Simulation summary

- gaseous RuCl2(CO)3, name: tricarbonyldichlororuthenium: PBE0-D3(BJ)//ωB97X-D3(BJ) (remark: not checked against measurements) first vertical ionization energy 9.60 eV, ionization energy (adiabatic) 9.31 eV, vertical electron affinity 2.34 eV, adiabatic electron affinity 2.81 eV, vertical photodetachment energy of the anion 3.24 eV
- amorphous SiO_x network with stoichiometry x = 1.5 (represented by Si₄₄O₆₆), reaction Si-O + HF → Si-F + H-O of one molecule with one Si-O bond, at one 1.66 Å bond picked for a low transition state, with the attacked Si bonded to 3 O and 1 Si, and the leaving O to 2 Si at an angle of 121° to the bond, in the product: r2SCAN+rVV10 (remark: the glass is a bond-switching model) interatomic distance from the attacked Si center to the leaving-group O 3.35 Å, r(Si_attacked–F_molecule) 1.62 Å, separation between the incoming molecule's F and the transferred H 1.81 Å, O(leaving)–H(transferred) distance 0.97 Å